{"compound": "clean β-Si3N4(0001) surface", "system": "band of the C-H stretch of CH3 bonded to Si (the lower in wavenumber of 2 such; one mode per cell) at the reacting site after the step SiMe3(NMe2) → SiMe3* + NMe2*, cell area 1.5 nm²", "method": "rev-vdW-DF2", "remark": "such values missed their lab check in r2SCAN+rVV10; the product may have lower forms", "harmonic normal-mode frequency [cm-1]": 2910}
{"compound": "diamond (C)", "system": "Zn substitutional, charge state 0, 2 unpaired spins, defect concentration 1e20 cm⁻³", "method": "PBEsol (partly with r2SCAN force constants) + T-matrix and Boltzmann transport", "remark": "the same calculation in r2SCAN missed its lab check; leaves out scattering by the defect's spin or reorientation; rough, as its spin state depends on the k-points", "κL reduction at 300 K [%]": 88, "increase in thermal resistivity at 300 K [m K/kW]": 3.1}
{"compound": "Cr at the coincidence interface of Rh(111) with O-terminated α-quartz SiO2(0001)", "system": "one solute atom per 0.81 nm², matched at 13:4 surface cells, rotated by 13.9°, SiO2 strained by -1.5% and -1.5%", "method": "r2SCAN meta-GGA", "remark": "not checked against measurements; an idealized interface, with no sites tried inside the SiO2; the host has moments that may be an artifact; the fracture surfaces are metastable; the bare oxygen-rich face may have a lower form", "surface segregation energy E_seg^surf relative to substitution in bulk Rh, solute on the Rh fracture surface (negative if bound) [eV]": -0.39}
{"compound": "amorphous oxide with a metal composition of In:Ga:Zn = 1:3:6", "system": "Zn atom (bonded to 4 O; 3.24 Å from the defect) at an O vacancy holding one H (charge +1; as H on metal; the missing O was bonded to 4 Zn; nearest metals Zn at 2.0 Å, Zn at 2.0 Å, Zn at 2.9 Å, Zn at 2.9 Å and Zn at 3.3 Å)", "method": "HSE06 on r2SCAN geometries", "remark": "such values missed their lab check; a learned potential made the glass", "⁶⁷Zn quadrupole coupling constant (C_Q) [MHz]": 22.2}
{"compound": "an extra B atom in amorphous TiSi", "system": "in one cell, at the highest saddle of the easiest endless path, with nearby atoms Si 1.93, Si 2.01, Ti 2.27, Ti 2.38, Ti 2.42, Ti 2.58, Ti 2.85 Å away, without zero-point energy", "method": "PBEsol on rescaled r2SCAN geometries", "remark": "not checked against measurements; for H in metallic glasses such barriers are mostly above the measured ones; a learned potential made the glass", "Ea,P per atom (α-rhombohedral B as reference) [eV]": 1.33, "Ea,diff [eV]": 2.13}
{"compound": "amorphous gallium zinc oxide with an atomic Ga:Zn ratio of 1:5", "system": "O atom (bonded to 4 Zn at 1.94 to 2.10 Å), pristine, quenched model 7", "method": "r2SCAN with semicore states", "remark": "such values missed their lab check; a learned potential made the glass", "¹⁷O quadrupole coupling constant (C_Q) [MHz]": 1.74}
{"compound": "initially unpassivated rhodium (111) surface with chlorine adsorbed to an areal density of 5.4 atoms/nm²", "system": "reaction HCl(g) → Cl(surface) + 1/2 H2(g), 0.75 nm² surface cell", "method": "rev-vdW-DF2//r2SCAN+rVV10", "remark": "r2SCAN+rVV10 missed its lab check; r2SCAN+rVV10's magnetism here may be an artefact", "mean energy of reaction for building up this coverage from zero [eV]": -1.24}
{"compound": "glassy MgAl2O4", "system": "one triplet O2 molecule, at one cell's bottleneck, in a ring of 4 Al, 1 Mg and 5 O atoms, centred 1.93 Å from the nearest atom of the undisturbed glass, closest contact O to Al 2.22 Å", "method": "r2SCAN on r2SCAN+rVV10 geometries", "remark": "not checked against measurements; a learned potential made the glass; bonds of the glass change; the search can miss sites where the gas takes an electron or reacts; for the intact gas, which may also react with the glass; the gas is partly an ion, which semilocal DFT favours; some of the gas's spin passes to the glass; one of the path's saddles is unconfirmed, so the barrier may be too low; a lower path may be missing", "activation energy for permeation, from the gas phase to the top of the easiest path through the glass [eV]": 4.51, "migration barrier from the lowest-energy site to the highest saddle point on the most favorable path through the glass [eV]": 3.02}
{"compound": "amorphous Ga-Zn oxide (Ga:Zn = 1:2)", "system": "O atom (neighbours Ga at 1.87 Å (which has 4 O), Zn at 2.01 Å (4 O), Zn at 2.06 Å (4 O), Zn at 2.12 Å (5 O)), defect-free, quenched sample 4, 1 eV broadening, energy scale calibrated to ZnO's measured peak", "method": "LAK with a full core hole on r2SCAN geometries", "remark": "not checked against measurements; a learned potential made the glass", "oxygen K-edge photoabsorption cross section at peak 1 of 3 [Mb]": 1.27, "O K-edge absorption cross section at the 2nd of 3 peaks [Mb]": 0.55, "O K-edge absorption cross section at the 3rd of 3 peaks [Mb]": 0.53}
{"compound": "gas-phase proton-transfer reaction SiCl2(NH2)2 + NH3 → SiCl(NH2)3 + HCl", "method": "ωB97M-V//ωB97X-D3(BJ)", "Eckart κ(T) for the highest transition state at T = 100 °C": 1, "Eckart κ(T) for the highest transition state at T = 200 °C": 1, "Eckart κ(T) for the highest transition state at T = 300 °C": 1, "Eckart κ(T) for the highest transition state at T = 400 °C": 1}
{"compound": "gaseous Cr(C8H13O3)3 (C8H13O3 has SMILES CC([O-])=CC(=O)OC(C)(C)C)", "system": "from the crystal with space group P21/c, 4 formula units per primitive cell, hypothetical packing copied from the Fe analogue", "method": "r2SCAN on geometries relaxed in each spin", "relative energy of the S = 1/2 state with respect to the S = 3/2 state [kJ/mol]": 109}
{"compound": "bare Pt(111)", "system": "surface Pt atom (bonded to 9 Pt, and to C of the adsorbate; 0.1 Å above the adsorbate-free surface's top heavy atom; one of 3 alike) beside the adsorbed product of the step CCTBA → CO* + C11H10Co2O5* (CCTBA dissociates at its Co-C bond), coverage 0.94 per nm²", "method": "r2SCAN on r2SCAN+rVV10 geometries", "remark": "the program warned about the relaxation's electronic state; the product may have lower forms", "ground-state QTAIM charge of Pt [e]": 0.06, "Bader charge of Pt with the core hole (hole charge included) [e]": 0.12, "max–min spread in initial-state Pt 4f7/2 chemical shifts among like atoms [eV]": 0.07}
{"compound": "amorphous indium zinc oxide with an atomic In:Zn ratio of 2:1", "system": "O atom (neighbours Zn at 2.01 Å (which has 5 O), In at 2.10 Å (6 O), In at 2.18 Å (6 O), In at 2.23 Å (6 O)), melt-quench model no. 4, without defects, 1 eV smearing, energy calibration from the experimental ZnO peak position", "method": "r2SCAN with a full core hole", "remark": "not checked against measurements; a learned potential made the glass", "oxygen K-edge photoabsorption cross section at peak 1 of 2 [Mb]": 0.82, "O K-edge absorption cross section at the 2nd of 2 peaks [Mb]": 1.00}
{"compound": "amorphous In-Zn oxide (In:Zn = 1:2)", "system": "O atom (bonded to 3 In and 1 Zn; 3.49 Å from the defect) at interstitial H (charge -1; as a hydroxyl; nearest metals Zn at 2.2 Å, Zn at 2.2 Å, Zn at 2.6 Å, In at 2.7 Å and In at 2.9 Å)", "method": "HSE06 on r2SCAN geometries", "remark": "such values missed their lab check; a learned potential made the glass; it may ionize in a larger cell; metals trap two of the electrons, and in HSE06 such forms are almost never as stable as charge +1", "¹⁷O quadrupole coupling constant (C_Q) [MHz]": 2.98}
{"compound": "YF3(010)", "system": "ligand transfer F* + Sn(acac)2 → acac* + SnF(acac), which hands acac to a top Y atom (originally bonded to 8 F), 1.66 nm² surface cell", "method": "HSE06-D3(BJ)//r2SCAN+rVV10", "remark": "not checked against measurements", "relative energy of the most stable bound configuration found, referenced to the separated reactants [eV]": -1.84, "E(separated products) − E(most strongly bound state found) [eV]": 1.49}
{"compound": "cleavage of the In–N bond by HCl in water for the InCl2(H2O)-NHIn(OH)2(H2O) cluster model of InN", "system": "explicit solvation by 3 extra waters, 1 molar etchant in preassociated form, bond from metal to entering group formed first", "method": "PBE0-D3(BJ)/SMD//B3LYP-D4", "remark": "this method missed its lab check; includes the metal's uptake of water; the metal may hold too few waters; forms with a further bridge, which can be much lower, were left out", "complexation free energy at 25 °C (reactant complex minus separated reactants) [kJ/mol]": -54.6, "G(TS1) − G(separated reactants) for In–Cl formation at 25 °C [kJ/mol]": -33.7, "relative Gibbs energy ΔG of the intermediate (bond uncleaved, incoming non-water group bound to the metal, 25 °C, separated reactants as zero) [kJ/mol]": -61.6, "ΔG‡ of TS2 (In–N scission with 2 H transfers, 25 °C) measured from the separated reactants [kJ/mol]": -1.0, "Gibbs energy ΔG of the post-reactive complex relative to the reactants at infinite separation (25 °C) [kJ/mol]": -74.2}
{"compound": "interstitial O near the a-HfO2/a-In3GaZn2O8 interface", "system": "interface 2, 0.8 Å inside the a-HfO2, the 0 charge state binding to 3 Hf and 1 Zn, the -2 state to 3 Hf and 1 Zn", "method": "HSE06 hybrid DFT", "remark": "one site in one model; this method missed its lab check; includes rebonding", "mass-weighted displacement ΔQ between charge states 0 and -2 [amu^½ Å]": 13.9}
{"compound": "bare w-ZnO(10-10)", "system": "ordered monolayer of the amine C4H11N (R-NH2 → RNH2*, R = butyl), packing density 2.98 molecules/nm², 1 per supercell", "method": "r2SCAN+rVV10 on rev-vdW-DF2 geometries", "remark": "this kind of calculation missed its lab check; such changes were mostly too negative", "Φ_coated − Φ_uncoated (step in E_vac at zero band bending) [eV]": -2.05}
{"compound": "cubic GaAs", "space_group": "F-43m", "system": "Cr dopant on the Ga sublattice at the As-core Lomer dislocation (pure edge), Burgers vector 1/2⟨110⟩, line along ⟨110⟩, glide plane (001), core structure: 5/7 ring, one defect per 16.0 Å of line", "method": "r2SCAN meta-GGA", "remark": "not checked against measurements; the crystal between the cell's cores is strongly sheared", "charge transition level ε(+1/0) in the bulk, relative to the VBM [eV]": 0.17, "charge transition level ε(0/-1) in the bulk, relative to the VBM [eV]": 0.65}
{"compound": "wurtzite-phase Al0.67Sc0.33N (0001) layer between two grounded Ti-terminated TiN (111) contacts", "system": "8 cation planes thick, ordered alloy with zigzag chains of the rarer cation, rock-salt TiN strained to fit the film, single domain, with Si in place of all the outermost cations at its top interface, polarized toward the top interface", "method": "r2SCAN+rVV10", "remark": "not checked against measurements", "average out-of-plane polar displacement of cations relative to anions in the bulk [Å]": 0.50}
{"compound": "amorphous SiO2 carrying 2.1 O-bound trimethylsilyl groups and 2.1 OH on each square nanometer", "system": "etch step (*O)3Si(OH) + HF(g) + HF(g) → (*O)2SiF(OH) + *OH + HF(g) (HF breaking the Si-O back bond, with a second HF as the proton's relay), at the silicon atom originally bound to oxygen at 1.60, 1.61, 1.62 and 1.65 Å, with the 1.60 Å bond being cleaved, 1.45 nm² slab model", "method": "transition-state theory on RPBE//r2SCAN+rVV10", "remark": "r2SCAN+rVV10 missed its lab check on barriers; a higher saddle may lie on the way; one patch of a glass that a learned potential made; one site of one small amorphous model", "common logarithm of the rate coefficient in s⁻¹ for crossing the barrier from the adsorbed state at 25 °C": -13.5, "common logarithm of the rate coefficient in s⁻¹ for crossing the barrier from the adsorbed state at 250 °C": -3.1}
{"compound": "In5/Ir(111)", "system": "lowest-energy isomer identified, without surface reaction", "method": "r2SCAN+rVV10", "remark": "this method missed its lab check", "Eb = [n E_adatom/slab − E_cluster/slab − (n − 1) E_slab]/n [eV]": 0.09, "average binding energy per atom of the supported cluster, free-atom reference (positive = bound) [eV]": 3.75, "energy cost of dividing into two surface-bound clusters with 3 and 2 atoms [eV]": 0.19}
{"compound": "reaction Ni(iPr-amd)2* + H* → Ni(iPr-amd)* + HiPr-amd* on Si-terminated NiSi2(111)", "system": "HiPr-amd: N,N'-diisopropylacetamidine, iPr-amd: N,N'-diisopropylacetamidinate", "method": "harmonic transition-state theory on optB88-vdW//rev-vdW-DF2", "remark": "the same calculation in rev-vdW-DF2 missed its lab check on barriers; the path may rise further; only an estimate, as no saddle converged", "200 °C forward rate constant per site at unit coverages, log10(k/s⁻¹)": -5.6, "300 °C forward rate constant per site at unit coverages, log10(k/s⁻¹)": -2.5, "400 °C forward rate constant per site at unit coverages, log10(k/s⁻¹)": -0.2, "log10 of the reverse rate constant in s⁻¹ at 300 °C, per site at unit coverages": -15.0}
{"compound": "reduced-density amorphous InGaZnO4 (ρ = 5.53 g cm⁻³)", "system": "O atom (neighbours Ga at 1.90 Å (which has 4 O), Ga at 1.95 Å (4 O), Zn at 2.09 Å (4 O), In at 2.31 Å (4 O); 2.86 Å from the defect) at an O vacancy (charge +2; the missing O was bonded to 1 In and 2 Ga; nearest metals In at 2.1 Å, Ga at 2.6 Å, Ga at 2.6 Å, In at 3.3 Å and Zn at 3.4 Å)", "method": "LAK with a full core hole on r2SCAN geometries", "remark": "such values missed their lab check; a learned potential made the glass", "oxygen K-edge absorption threshold shift ΔE relative to the same atom in the absence of the defect [eV]": -0.19, "E_centroid(with defect) − E_centroid(without defect) for the same atom's O K-edge absorption [eV]": 0.08}
{"compound": "amorphous As2Se3", "system": "reaction As-Se + HF → As-F + H-Se of one molecule with one As-Se bond, at one 2.43 Å bond picked for a low product, with the attacked As bonded to 3 Se, and the leaving Se to 2 As at an angle of 88° to the bond", "method": "r2SCAN on r2SCAN+rVV10 geometries", "remark": "not checked against measurements; a learned potential made the glass", "energy of the pre-reaction complex relative to the gas-phase molecule and the bare glass [eV]": -0.30}
{"compound": "polar orthorhombic (Pca21) Hf0.5Zr0.5O2 with Ga on 6.25% of the cation sites and P on 6.25% of the cation sites", "system": "stress-free, one quasi-random Hf14Zr14Ga2P2O64 cell, single domain, axis 1 the long one and 3 along the polarization as counted from fluorite", "method": "HSE06 hybrid DFT", "remark": "not checked against measurements", "piezoelectric constant e31 [C/m2]": -2.27, "piezoelectric constant e32 [C/m2]": -1.48, "piezoelectric constant e15 [C/m2]": -0.36, "piezoelectric constant e24 [C/m2]": 0.48}
{"compound": "cubic IrAl", "space_group": "Pm-3m", "system": "vacancy-assisted Ni migration, on the Al sublattice, in a pair with one Al vacancy", "method": "RPBE on r2SCAN geometries", "remark": "not checked against measurements; activation energies built on it missed their lab check", "3D migration barrier [eV]": 2.56, "E_saddle,max (solute hops) − E_min (solute–vacancy pair) [eV]": 2.56}
{"compound": "polar Pca2₁ ZrO2 with cation-site fractions of 6.25% Y and 6.25% V", "system": "zero pressure, single Zr28Y2V2O64 SQS realization, uniform (no nucleation or domain walls) switching via Pbcm with through-plane O displacement past the cations", "method": "DFT-LDA", "remark": "not checked against measurements", "switching barrier Eb [meV per formula unit]": 102.2, "ΔE(reversed − initial), same dopant site occupancy [meV per formula unit]": 5.8, "spontaneous polarisation along c, taken as half the switched charge [μC cm⁻²]": 72.8}
{"compound": "subsurface interstitial O under the Cu(100) surface", "system": "the most weakly bound atom of an adsorbed layer of 5.1 O atoms/nm² (3 per cell), with the others left on the surface, most stable site 2.15 to 4.3 Å deep", "method": "rev-vdW-DF2", "maximal host-lattice displacement u_max produced jointly by all O atoms in the cell [Å]": 0.64, "elastic energy stored in the cell's host lattice by all its oxygen atoms [eV]": 1.25}
{"compound": "orthorhombic IrSi", "space_group": "Pnma", "system": "Ca at the Ir position, chemical-potential range limited by precipitation of the pure elements or by vacancies forming spontaneously, without other compounds as competing phases", "method": "RPBE on r2SCAN geometries", "remark": "not checked against measurements", "defect formation energy of dissolved Ca, Ir-rich chemical potentials, bulk Ca reference [eV]": 1.89, "defect formation energy of dissolved Ca, Si-rich chemical potentials, bulk Ca reference [eV]": 0.56}
{"compound": "the reaction Al(N(CH3)2)3* → Al(N(CH3)2)2* + N(CH3)2* on Al-terminated RuAl(100) precovered with 1.9 (EtCp) per nm²", "system": "1.61 nm² cell", "method": "harmonic transition-state theory on optB88-vdW//rev-vdW-DF2", "remark": "the same calculation in rev-vdW-DF2 missed its lab check on clean surfaces' barriers; the layer has a lower arrangement that the search missed; the layer rearranges into a higher form than its reference, and a lower one may exist; the search may have missed a lower arrangement of the layer; may be too fast, as any rise to the separated fragments isn't counted", "common logarithm of the reaction probability per surface collision from the gas phase at 300 °C, layer blocking not included": 0.0}
{"compound": "hydroxylated (-111) facet of m-HfO2 bearing 2.3 terminal and 2.3 bridging OH groups plus 2.3 adsorbed H2O per nm²", "system": "O atom (bonded to O and 2 Hf of the surface) of adsorbed atomic O, coverage = 0.76/nm2", "method": "r2SCAN ΔSCF on r2SCAN+rVV10 geometries", "remark": "its lab check passed, but had no case like this", "O 1s initial-state shift vs. the substrate line [eV]": 2.07}